Relaxed structures from a DFT study of interstitial H in amorphous In-Si-Zn oxide (In:Si:Zn = 3:1:2)

They can include metastable forms and reference structures, such as a clean host or a free molecule. Learned potentials proposed many of the starting structures, and made any amorphous part.

A periodic cell (HIn30O85Si10Zn20, charge -1), relaxed in r2SCAN:
146
Lattice="12.1885 0 0 0 12.1885 0 0 0 12.1885" pbc="T T T"
O 9.494 4.882 0.024
O 0.01 1.257 0.067
O 4.912 3.458 0.067
O 2.542 11.155 0.059
O 6.446 5.79 0.21
Si 3.385 0.308 0.296
In 3.251 9.144 0.301
O 3.719 6.868 0.545
O 10.14 7.266 0.926
O 7.2 11.173 1.06
O 2.33 3.803 1.229
In 1.821 6.04 1.284
O 1.507 8.304 1.314
Zn 9.308 11.165 1.319
Zn 0.989 2.35 1.445
O 11.3 3.113 1.386
O 6.911 8.035 1.494
In 11.583 8.754 1.466
O 11.849 10.977 1.593
O 3.499 0.868 1.841
In 5.323 6.589 1.845
Zn 6.812 0.597 2.115
In 10.254 4.754 2.063
In 4.171 3.011 2.163
O 12.159 5.799 2.206
Zn 8.68 7.696 2.211
O 4.064 9.822 2.241
In 6.156 9.831 2.292
O 9.627 9.466 2.397
O 8.832 0.519 2.473
O 6.065 2.262 2.507
O 0.835 0.982 2.803
O 8.728 3.209 2.897
Si 0.365 11.621 2.905
O 5.155 4.883 3.006
O 8.745 5.931 3.021
H 4.541 7.629 3.074
O 1.716 10.766 3.236
In 2.012 8.669 3.34
In 3.668 11.576 3.422
Si 9.073 1.723 3.501
O 2.355 6.513 3.474
In 6.906 3.865 3.631
O 5.829 11.637 3.581
O 12.029 8.273 3.674
O 10.591 1.871 4.036
O 3.176 3.181 3.993
Zn 1.793 1.822 4.239
O 10.971 4.57 4.188
O 6.464 8.895 4.203
O 11.571 11.378 4.189
In 0.349 6.162 4.302
In 10.395 9.586 4.35
Zn 4.762 8.099 4.637
O 8.123 1.503 4.83
In 3.536 5.059 4.847
Si 11.104 3.107 4.93
O 3.094 0.617 5.004
In 9.316 5.966 5.012
O 8.883 8.037 4.979
O 3.233 9.328 4.971
O 0.449 2.758 5.247
O 8.294 10.481 5.244
Si 7.612 8.997 5.345
O 5.768 3.387 5.391
In 6.797 12.114 5.387
O 7.667 4.899 5.543
Zn 4.346 2.083 5.707
O 4.555 6.619 5.745
O 1.571 5.306 5.853
Zn 12.128 11.477 6.078
O 10.172 3.341 6.231
O 10.949 6.357 6.239
O 1.312 8.118 6.399
Si 2.469 9.259 6.446
O 10.892 9.829 6.353
Si 6.709 4.049 6.594
O 5.106 0.431 6.652
O 3.509 3.602 6.73
O 1.688 10.701 6.693
O 6.877 8.683 6.759
Zn 3.085 0.016 6.971
O 10.856 0.482 6.959
In 8.995 1.772 7.004
In 1.47 3.402 6.954
Zn 9.574 11.11 7.113
O 7.794 0.011 7.235
Zn 1.957 6.52 7.382
O 7.35 2.895 7.479
Zn 10.697 4.802 7.526
In 11.391 8.078 7.46
O 3.653 8.937 7.519
O 1.679 1.403 7.592
O 5.922 5.025 7.626
In 5.196 7.092 7.668
Zn 6.09 0.26 8.35
O 12.083 3.633 8.252
Zn 11.682 1.495 8.508
O 3.461 6.191 8.531
O 9.468 8.234 8.543
O 0.45 6.566 8.638
In 4.222 4.103 8.65
In 7.524 9.451 8.66
O 9.283 4.971 8.798
Zn 1.069 10.855 8.846
O 2.944 11.513 8.948
O 9.712 1.944 9.028
Zn 8.443 6.628 9.017
O 12.113 9.336 9.012
O 9.24 10.877 8.993
O 5.766 10.586 9.147
O 4.572 2.025 9.228
O 6.585 7.511 9.22
Zn 3.907 9.849 9.281
In 2.365 1.288 9.585
O 0.339 0.2 9.796
O 2.305 3.583 9.755
In 0.426 4.816 9.972
In 9.201 0.378 10.302
O 7.106 0.515 10.25
In 10.098 9.467 10.323
In 9.176 3.619 10.36
O 4.881 5.192 10.396
In 0.719 7.861 10.401
O 2.783 8.557 10.451
Zn 3.45 6.608 10.59
O 7.03 3.618 10.842
O 7.913 9.514 10.824
In 5.722 1.882 10.922
O 11.394 3.405 10.884
O 11.258 6.412 10.853
O 8.688 7.001 10.953
O 1.667 5.971 11.281
In 6.363 10.915 11.258
Si 5.891 4.59 11.497
In 6.81 7.796 11.46
O 2.767 1.551 11.629
Zn 2.885 3.593 11.579
O 11.774 9.216 11.599
O 10.04 11.261 11.682
O 9.525 1.954 11.786
Si 9.937 6.378 11.763
O 5.244 9.205 11.763
Zn 12.082 11.565 11.776
O 4.948 0.203 11.958
Si 11.067 2.398 12.127

A periodic cell (HIn30O85Si10Zn20, charge -1), relaxed in HSE06:
146
Lattice="12.1885 0 0 0 12.1885 0 0 0 12.1885" pbc="T T T"
O 9.498 4.895 0.035
O 0.001 1.295 0.051
O 4.929 3.445 0.071
O 2.615 11.139 0.054
O 6.425 5.801 0.187
Si 3.42 0.306 0.288
In 3.264 9.13 0.306
O 3.714 6.865 0.564
O 10.183 7.263 0.934
O 7.182 11.149 1.078
O 2.339 3.795 1.22
In 1.827 6.041 1.277
O 1.506 8.309 1.314
Zn 9.277 11.172 1.316
Zn 0.966 2.364 1.446
O 11.276 3.119 1.384
In 11.595 8.782 1.445
O 6.915 8.024 1.506
O 11.89 10.985 1.569
O 3.517 0.868 1.83
In 5.325 6.58 1.844
Zn 6.797 0.585 2.133
In 10.266 4.768 2.069
In 4.17 3.021 2.162
O 0.006 5.751 2.213
Zn 8.703 7.705 2.195
O 4.07 9.816 2.251
In 6.147 9.81 2.308
O 9.658 9.479 2.388
O 8.819 0.549 2.454
O 6.04 2.25 2.533
O 0.85 0.98 2.8
O 8.709 3.229 2.918
Si 0.384 11.619 2.892
O 5.178 4.878 2.994
O 8.812 5.961 3.028
H 4.562 7.63 3.068
O 1.731 10.767 3.235
In 2.007 8.67 3.333
In 3.674 11.587 3.401
Si 9.064 1.738 3.496
O 2.361 6.522 3.474
O 5.823 11.625 3.593
In 6.881 3.831 3.652
O 12.037 8.255 3.663
O 10.584 1.884 4.025
O 3.175 3.211 3.983
Zn 1.809 1.833 4.234
O 10.98 4.578 4.205
O 6.457 8.899 4.222
O 11.581 11.357 4.163
In 0.362 6.15 4.278
In 10.412 9.562 4.34
Zn 4.756 8.095 4.655
O 8.121 1.496 4.821
Si 11.104 3.109 4.927
In 3.513 5.071 4.853
O 3.114 0.625 4.989
In 9.308 5.98 5.018
O 8.879 8.052 4.967
O 3.206 9.296 4.973
O 0.446 2.749 5.243
O 8.282 10.489 5.25
O 5.779 3.372 5.414
Si 7.614 9.005 5.351
In 6.802 12.117 5.382
O 7.659 4.911 5.54
Zn 4.349 2.084 5.729
O 1.556 5.31 5.845
O 4.557 6.603 5.753
Zn 12.111 11.462 6.058
O 10.181 3.326 6.233
O 10.905 6.363 6.272
O 10.881 9.815 6.339
O 1.292 8.122 6.42
Si 2.454 9.252 6.448
Si 6.719 4.054 6.598
O 5.117 0.419 6.651
O 3.487 3.608 6.73
O 1.683 10.698 6.684
O 6.9 8.681 6.77
In 1.456 3.398 6.945
Zn 3.079 0.008 6.959
O 10.855 0.47 6.961
In 9.002 1.773 7.007
Zn 9.568 11.105 7.11
O 7.804 0.03 7.218
Zn 1.945 6.523 7.386
O 7.387 2.92 7.479
Zn 10.684 4.794 7.534
In 11.384 8.079 7.468
O 3.64 8.932 7.513
O 1.689 1.412 7.596
O 5.912 5.009 7.63
In 5.201 7.062 7.673
Zn 6.113 0.202 8.334
O 12.093 3.645 8.252
Zn 11.681 1.49 8.506
O 3.463 6.188 8.525
In 4.197 4.104 8.646
O 9.472 8.241 8.565
O 0.452 6.569 8.652
In 7.516 9.425 8.677
O 9.283 4.971 8.822
Zn 1.066 10.86 8.844
O 2.942 11.516 8.938
O 9.713 1.936 9.031
O 12.112 9.335 9.008
O 9.215 10.872 8.991
Zn 8.464 6.633 9.051
O 4.551 2.055 9.239
O 6.581 7.497 9.223
O 5.77 10.564 9.16
Zn 3.893 9.846 9.27
In 2.373 1.287 9.576
O 0.347 0.205 9.796
O 2.29 3.587 9.765
In 0.43 4.821 9.976
O 7.098 0.502 10.245
In 9.182 0.38 10.289
In 10.088 9.478 10.315
In 9.174 3.625 10.363
O 4.85 5.168 10.402
In 0.708 7.865 10.398
O 2.772 8.554 10.463
Zn 3.431 6.604 10.589
O 7.025 3.624 10.835
O 11.254 6.412 10.844
O 7.904 9.515 10.827
In 5.732 1.89 10.891
O 11.379 3.434 10.885
O 8.698 7.022 10.985
O 1.651 5.987 11.287
In 6.357 10.908 11.269
Si 5.88 4.586 11.491
In 6.816 7.801 11.472
O 2.778 1.527 11.613
Zn 2.907 3.562 11.576
O 11.745 9.204 11.581
O 10.022 11.277 11.672
O 9.519 1.966 11.767
Si 9.951 6.384 11.772
O 5.253 9.194 11.772
Zn 12.045 11.613 11.761
O 4.985 0.23 11.958
Si 11.051 2.424 12.12
